First-principles data

- Ti5AlSb2 (space group I4/mcm), (101) surface, 9.2 Å film: DFT-PBEsol surface energy 1.8 J/m²
- AgCu₃ (space group P4/nmm), (100) face, 8.2 Å thick film: EAM (force field) surface energy 1.3 J/m²
- W₂Co₃Ni₃ (space group R32), (101̄0) face, 9.7 Å thick film: HISS (remark: doubtful: it includes the strain energy of another functional's geometry) surface energy 3.0 J/m²
- TiVFeCo (space group F4̄3m), (110) face, 6.1 Å thick film: DFT-PBEsol surface energy 2.4 J/m²
- Mo₂CSi (space group P6̄m2), (112̄0) face, 8.9 Å thick film: PET-MAD-S 1.6 (machine-learned potential) surface energy 2.8 J/m²
- Sc₂HfPd₃Ge₃ (space group Amm2), (110) face, 7.3 Å thick film: DFT-PBEsol surface energy 2.0 J/m²
- Ru₃RhPt₂ (space group P3m1), (112̄0) face, 8.1 Å thick film: PET-MAD-S 1.6 (machine-learned potential) surface energy 2.8 J/m²
- RbNaHg2Br6 (space group R-3), (11-20) surface, 14.2 Å film: vdW-DF2 (remark: doubtful: it includes the strain energy of another functional's geometry) surface energy 0.1 J/m²
- Mg₂La₃In₄ (space group C2/m), (110) face, 9.0 Å thick film: DFT-HSE06 (remark: doubtful: it includes the strain energy of another functional's geometry) surface energy 0.8 J/m²
- Hf₂TiO₆ (space group P4₂/mnm), (001) face, 18.7 Å thick film: DFT-PBEsol surface energy 2.0 J/m²
- Mg4IrRhGe2 (space group P-6m2), (11-20) surface, 4.3 Å film: PET-OMat-S (machine-learned potential) surface energy 1.0 J/m²
- V₅Ru₆Si (space group Cmmm), (010) face, 12.7 Å thick film: DFT-r2SCAN surface energy 2.7 J/m²
- Cs₂AgIrCl₆ (space group Fm3̄m), (110) face, 7.1 Å thick film: DFT-PBEsol surface energy 0.3 J/m²
- HfVAu4 (space group P4/mmm), (110) surface, 7.4 Å film: DFT-HSE06 (remark: doubtful: it includes the strain energy of another functional's geometry) surface energy 1.2 J/m²
- La₄AuAg₂Ga (space group R3̄m), (112̄0) face, 7.9 Å thick film: DFT-PBEsol surface energy 0.9 J/m²
- Y₆Au₅Sn (space group Cmmm), (010) face, 7.6 Å thick film: r²SCAN+D3(BJ) surface energy 1.3 J/m²